Computed values

Q: What does r²SCAN give for polar orthorhombic (Pca21) HfO2 with Y on 12.5% of the cation sites and F on 6.25% of the anion sites (stress-free, one quasi-random Hf28Y4O60F4 cell, single domain, axis 1 the long one and 3 along the polarization as counted from fluorite) (remark: not checked against measurements)?
A: The piezoelectric constant d33 is -1.4 pm/V, the piezoelectric constant d31 is -2.4 pm/V, the piezoelectric constant d32 is -1.6 pm/V, the piezoelectric constant d15 is -2.2 pm/V, the piezoelectric constant d24 is 6.9 pm/V and the piezoelectric constant d33,f of a clamped film (along c) is -2.66 pm/V.

Q: What does r²SCAN give for wurtzite Al0.75Sc0.25N with Ga on 33.3% of the cation sites (stress-free, one quasi-random Al20Ga16Sc12N48 cell, single domain) (remark: the same calculation in r2SCAN+rVV10 missed its lab check)?
A: The piezoelectric constant d33 is 10.3 pm/V, the piezoelectric constant d31 is -4.0 pm/V, the piezoelectric constant d15 is -2.8 pm/V and the piezoelectric constant d33,f of a clamped film (along c) is 6.61 pm/V.

Task: estimate the PBEsol result for wurtzite Al0.75Sc0.25N with Mg on 2.08% of the cation sites and O on 2.08% of the anion sites (stress-free, one quasi-random Al35Sc12MgN47O cell, single domain) (remark: the same calculation in r2SCAN+rVV10 missed its lab check).
Answer: piezoelectric constant d33 19.6 pm/V, piezoelectric constant d31 -7.3 pm/V, piezoelectric constant d15 -3.1 pm/V and piezoelectric constant d33,f of a clamped film (along c) 11.10 pm/V

Task: estimate the HSE06 result for wurtzite Al$_{0.75}$Sc$_{0.25}$N with zirconium substituted on 18.8% of cation sites and a compensating cation-vacancy concentration of 6.25% of cation sites (no applied stress, one SQS realization with cell contents Al$_{24}$Sc$_{12}$Zr$_9$N$_{48}$, uniformly poled (one domain)) (remark: the same calculation in r2SCAN+rVV10 missed its lab check).
Answer: piezoelectric constant d33 45.8 pm/V, piezoelectric constant d31 -15.7 pm/V, piezoelectric constant d15 -0.6 pm/V and piezoelectric constant d33,f of a clamped film (along c) 21.43 pm/V

Q: What does HSE06 give for magnesium- and tungsten-codoped wurtzite AlN, with 12.5% and 4.17% of cation sites occupied, respectively (no applied stress, one SQS realization with cell contents Al$_{40}$Mg$_6$W$_2$N$_{48}$, uniformly poled (one domain)) (remark: the same calculation in r2SCAN+rVV10 missed its lab check)?
A: The piezoelectric constant d33 is 8.7 pm/V, the piezoelectric constant d31 is -3.2 pm/V, the piezoelectric constant d15 is -2.5 pm/V and the piezoelectric constant d33,f of a clamped film (along c) is 6.29 pm/V.

Task: estimate the r²SCAN result for wurtzite ZnO with Cd on 8.33% of the cation sites (stress-free, one quasi-random Zn44Cd4O48 cell, single domain) (remark: the same calculation in r2SCAN+rVV10 missed its lab check).
Answer: piezoelectric constant d33 13.3 pm/V, piezoelectric constant d31 -6.5 pm/V, piezoelectric constant d15 -14.1 pm/V and piezoelectric constant d33,f of a clamped film (along c) 6.28 pm/V

Task: estimate the PBEsol result for polar orthorhombic (Pca21) ZrO2 with Si on 3.12% of the cation sites and uncompensated vacancies on 1.56% of the O sites (stress-free, one quasi-random Zr31SiO63 cell, single domain, axis 1 the long one and 3 along the polarization as counted from fluorite) (remark: not checked against measurements).
Answer: piezoelectric constant d33 -3.5 pm/V, piezoelectric constant d31 -1.9 pm/V, piezoelectric constant d32 -2.2 pm/V, piezoelectric constant d15 -3.3 pm/V, piezoelectric constant d24 12.3 pm/V and piezoelectric constant d33,f of a clamped film (along c) -4.89 pm/V

Q: What does r²SCAN give for orthorhombic Pca2₁ ZrO$_2$ with Ge on 12.5% of cation sites, the dopants ordered in consecutive neighbouring cation planes perpendicular to the polar phase's a axis (zero stress, Zr$_{28}$Ge$_4$O$_{64}$ supercell, single domain, axis 1 ∥ long axis, axis 3 ∥ P (fluorite reference)) (remark: not checked against measurements)?
A: The piezoelectric constant d33 is -1.6 pm/V, the piezoelectric constant d31 is -4.1 pm/V, the piezoelectric constant d32 is -2.5 pm/V, the piezoelectric constant d15 is -3.5 pm/V, the piezoelectric constant d24 is 9.8 pm/V and the piezoelectric constant d33,f of a clamped film (along c) is -3.59 pm/V.